## HCOOH on an a-HfO2 surface with an OH density of 6.7 nm⁻², molecular adsorbate, areal density 0.84 nm⁻²
HSE06-D3//r2SCAN+rVV10 results
remark: not checked against measurements; one small patch, and a learned potential made the glass; at best metastable, as a reacted form is lower in r2SCAN+rVV10
adsorption energy (negative if bound): -1.19 eV

## amorphous multicomponent oxide with In, Ga and Zn cations in a mole ratio of 2:1:2, In atom (bonded to 6 O; 3.43 Å from the defect) at interstitial H (charge +1; as a hydroxyl; nearest metals Ga at 2.4 Å, In at 2.4 Å, In at 2.7 Å, Zn at 2.8 Å and Zn at 3.0 Å)
LAK on r2SCAN geometries results
remark: such values missed their lab check, which had only other elements; a learned potential made the glass
quadrupole coupling C_Q of ¹¹⁵In: 214 MHz

## NbOsTe4 (No. 31), r2SCAN-relaxed structure, a < b < c
DFT-PBEsol results
remark: without dispersion, so weakly bound layers or chains may lie too far apart
ballistic conductance per area (across the (111) plane): 0.188 ×10¹⁵ S/m²

## gaseous RuS⁺, sextet, cation of: ruthenium monosulfide
ωB97M-V//ωB97X-D3(BJ) results
remark: a ground state's spin is unsure
electronic energy of the quartet relative to the sextet: 0.08 eV

## organosilicate glass (SiCOH) with one methyl group to each Si (modelled as Si22C22O33H66), one CO2 molecule, at one cell's bottleneck, centred 1.25 Å from the nearest atom of the undisturbed glass, closest contact O to H 2.51 Å
r2SCAN on r2SCAN+rVV10 geometries results
remark: not checked against measurements; the glass is a bond-switching model; the gas only turns or shifts at the saddle; one of the path's saddles is unconfirmed, so the barrier may be too low
barrier to permeation (highest point of the easiest path through the glass, relative to the free gas): 0.31 eV
barrier to diffusion (highest point of the easiest path through the glass, relative to the lowest site): 0.42 eV

## niobium trialuminide (NbAl3) (No. 139), O bound to the Al vacancy, minimum-energy V_Al site, O neighbors: 4 Al + 1 Nb, incl. E_f(V_Al), μ_O from H2O consumed and H2 formed, μ_Al from elemental Al
r2SCAN+rVV10 on rescaled r2SCAN geometries results
remark: not checked against measurements
solution energy (without zero-point energy): 2.71 eV
solution energy (with zero-point energy from r2SCAN): 2.48 eV

## gaseous AlCl3, name: aluminium trichloride
r2SCAN-D4//ωB97X-D3(BJ) results
remark: this method's mean absolute error is over its lab check's limit
vertical ionization energy: 11.13 eV

## clean Si(001)-(2×1) with one subsurface Ga atom just below the reaction site, reaction AsH3(g) → AsH2* + H* (dissociative adsorption) at the two atoms of one dimer (bare Si and bare Si), periodic surface cell, 2.36 nm²
r2SCAN+rVV10 results
remark: this method missed its lab check on barriers; the adsorbed state is at another site
activation barrier (from the adsorbed state): 0.59 eV

## H2 adsorbed on the Mo/N-terminated (001) surface of β-Mo2N
rev-vdW-DF2 results
shortest bond from adsorbate H to surface Mo: 1.92 Å
H-H bond length within the adsorbate: 0.86 Å

## initially bare Al(100), after adsorbing 3.1 H per nm², 1.27 nm² cell
r2SCAN+rVV10 results
remark: this method missed its lab check on level shifts
work function: 4.36 eV
change in work function from the unmodified surface: -0.06 eV

## gas-phase dissociation W(SiMe3)F5⁺ (rearranged) → WF5⁺ + SiMe3
ωB97M-V//ωB97X-D3(BJ) results
remark: not checked against measurements
dissociation energy at 0 K: 4.47 eV

## Ga-Zn-O in the amorphous phase (Ga:Zn at. ratio 1:2), O atom (bonded to 1 Ga and 2 Zn; 2.89 Å from the defect) at an O vacancy holding one H (charge +1; as H on metal; the missing O was bonded to 2 Ga and 1 Zn; nearest metals Ga at 1.8 Å, Zn at 1.9 Å, Zn at 2.5 Å, Ga at 3.2 Å and Zn at 3.6 Å)
HSE06 on r2SCAN geometries results
remark: such values missed their lab check; a learned potential made the glass; includes a lasting rearrangement of the glass
quadrupole coupling C_Q of ¹⁷O: 5.28 MHz